DFT results

crystal & symmetry & system & theory & remark & result \\
\hline
AgBi2Se3Cl & P21/m & (010) surface, 6.1 Å film & DFT (PBEsol) & - & mean distance to the closest neighbouring atom 2.662 Å; film thickness (nucleus to nucleus) 6.324 Å; shortest interatomic contact 2.599 Å \\
trigonal intermetallic PdNiSn₂ & P-3m1, no. 164 & - & HSE12s & - & electronic density of states near the Fermi level (within about 0.2 eV) 0.414 states/eV per atom; ⟨v_F⟩ 9.300 10⁵ m/s \\
MgLaNi2Si2 & C2/m & Fe substituting for Ni, 1 in 8 & hybrid DFT (HSE06) & - & electronic density of states near the Fermi level (within about 0.4 eV) 0.424 states/eV per atom; spin polarization ratio near the Fermi energy 8.39 %; total magnetization of the cell 2.329 Bohr magnetons; largest single-site spin moment (m_max) 2.720 Bohr magnetons \\
Mg3Ir2Cu & Cmmm & (100) surface, 8.6 Å film & DFT (LDA) & - & work function φ 3.64 eV \\
MgAu8Al2 & C2/m & (110) surface, 7.7 Å film & DFT (LDA) & doubtful: it includes the strain energy of another functional's geometry & E_surf 1.35 J/m^2 \\
monoclinic zirconium tantalum tungsten carbide (Zr₂Ta₂WC₅) & C2/m, no. 12 & (100) facet, slab thickness = 4.6 Å & DFT (r2SCAN) & - & work function φ 4.71 eV \\
CaIrO3-type magnesium metagermanate & - & carbon-on-oxygen substitution (C_O) (4-fold site), substituted fraction x = 1/30 & DFT (r2SCAN) & - & substitution energy E_sub 8.38 eV \\
tetragonal scandium aluminum indium silicide (Sc₄AlInSi₄) & P4/m, no. 83 & - & rSCAN & doubtful: it includes the strain energy of another functional's geometry & formation enthalpy -0.72 eV/atom \\